Calculated properties

r2SCAN+rVV10 gives ordered PtSb0.5As1.5 in P2_1 a shear modulus of 90 GPa and a Young's modulus of 223 GPa.

r2SCAN+rVV10 predicts that N2S4O2 in P-1 has a shear modulus of 7 GPa and a Young's modulus of 18 GPa.

r2SCAN+U predicts that NaCrV4O12 in C2/c has a shear modulus of 57 GPa and a Young's modulus of 144 GPa.

r2SCAN+rVV10 predicts that KTlLa2Se4 in R-3m has a shear modulus of 22 GPa and a Young's modulus of 55 GPa.

r2SCAN gives PbBi6O4(PO4)4 in P-1 a shear modulus of 37 GPa and a Young's modulus of 95 GPa.

r2SCAN predicts that Lu3Ag2Zn2 in I4/mmm has a shear modulus of 41 GPa and a Young's modulus of 104 GPa.

r2SCAN gives LiCu3SiTe2Se2 in Pnma a shear modulus of 22 GPa and a Young's modulus of 56 GPa.

r2SCAN predicts that Cu2CdGeSeS3 in Cm has a shear modulus of 28 GPa and a Young's modulus of 75 GPa.

r2SCAN predicts that Mn3Ir5 in Cmmm has a shear modulus of 156 GPa and a Young's modulus of 388 GPa.

r2SCAN+D4 predicts that La4O4Te in I4/mmm has a shear modulus of 25 GPa and a Young's modulus of 65 GPa.

r2SCAN predicts that Li2Ca2MgSn2Te6 in R-3m has a shear modulus of 23 GPa and a Young's modulus of 57 GPa.

r2SCAN+D4 gives Ta4SeS in P4mm a shear modulus of 55 GPa and a Young's modulus of 135 GPa.